Crystal  Space group  Case  Method  Remark  Magnetization M [μB per atom]  experiment
CdMnSe2  R3m  -  DFT-LDA  not the ground state  1.25  -
tetragonal GdNb2Al4  I4/mmm  -  DFT (r2SCAN)  -  1.03  -
rhombohedral bismuth iron oxide  R3c  +3.6% shear, axes [1-100] and [11-20]  DFT (r2SCAN)  -  0.00  BiFeO3 (perovskite): saturation moment per atom = 0.01 μB (in a saturating field, 5 K, weak ferromagnetism of canted antiferromagnet, epitaxial film, SQUID magnetometry)
tetragonal BaCrS2  P4/nmm  under biaxial strain of -3% in the (001) plane  r2SCAN+SOC  -  1.00  -
Co10CuPd  P-6m2  -  optB88-vdW  -  1.31  -
NiCoPd3Al  P-6m2  -  DFT (PBEsol)  -  0.41  -
Co4Ga  I4/m  -2.4% biaxial strain in the (001) plane  DFT-LDA  -  0.92  -
monoclinic VSn2S2Te2Se2  C2/m  -  rev-vdW-DF2  -  0.09  -
hexagonal NiCo5Ge3  P63/mcm  at p = 6 GPa  DFT (PBEsol)  -  0.17  -
UFeGa5  P4/mmm  -  DFT (r2SCAN)  -  0.16  -
tetragonal cobalt thiogallate (CoGa2S4)  I-4  parallel magnetic moments  PBE0  -  0.43  -
monoclinic Sr2UCu2S5  C2/m  +1% axial strain in the [001] direction  HISS  -  0.20  -
rhombohedral PbOsF6  R-3  -  DFT (PBEsol)  -  0.25  -
cubic Pt7Ni  Fm-3m  -3% axial strain in the [111] direction  DFT-LDA  -  0.18  -
monoclinic Cu2NiSnO4  P2/m  AFM ↑↓↑↓  hybrid DFT (HSE06)  -  0.00  -
VCo6Ge  P4/mmm  -1.5% biaxial strain in the (001) plane  DFT (r2SCAN)  doubtful  0.85  -
tetragonal CoAg7  I4/mmm  -  DFT (PBEsol)  -  0.00  -
orthorhombic MnCoNi6  Pmm2  +1.5% axial strain in the [001] direction  DFT (PBEsol)  -  1.05  -
VSnS2Se2  Pm  -  rev-vdW-DF2  -  0.10  -
FePt4Zn  P4/mmm  -4.5% biaxial strain in the (001) plane  hybrid DFT (HSE06)  -  0.64  -
tetragonal Co5CuAl4  P4/mmm  at p = 2.5 GPa  PBEsol+SOC  -  0.07  -
Mg4CeNdSi4  I4/mmm  -  MS-PBEl  -  0.41  -
tetragonal Fe4CoBi4  I4/m  -  DFT-LDA  -  1.25  -
double perovskite Ba2CuOsO6  -  -4.5% biaxial strain in (001), no Poisson relaxation  DFT (PBEsol)  -  0.11  -